DFT-PBEsol gives YPd2ZnGa2 (space group P-3m1) a formation energy of -0.70 eV/atom. HSE12s predicts that a neutral missing platinum atom (site 1 of 7) in Pt11In5 (space group P2/m) (simulation box of 32 atoms) has a density of states within about 0.4 eV of the Fermi level of 0.316 states/eV per atom.